{"compound": "MgZn3Al", "space_group": "P21/m", "method": "r2SCAN", "electric field gradient (EFG) Vzz at magnesium nuclei [×10²¹ V/m²]": 1.23, "Mg-site field-gradient asymmetry parameter": 0.11, "Mg quadrupolar coupling constant CQ (absolute value) [MHz]": 5.91, "highest-frequency Mg NQR line [MHz]": 1.77, "electric field gradient (EFG) Vzz at aluminum nuclei [×10²¹ V/m²]": -0.90, "Al-site field-gradient asymmetry parameter": 0.41}
{"compound": "triclinic Hg3Sb2At2", "space_group": "P-1", "method": "r2SCAN+rVV10", "electric field gradient (EFG) Vzz at antimony nuclei [×10²¹ V/m²]": -18.8, "Sb-site field-gradient asymmetry parameter": 0.74, "Sb quadrupolar coupling constant CQ (absolute value) [MHz]": 246, "highest-frequency Sb NQR line [MHz]": 68.1, "electric field gradient (EFG) Vzz at astatine nuclei [×10²¹ V/m²]": 98.6, "At-site field-gradient asymmetry parameter": 0.12}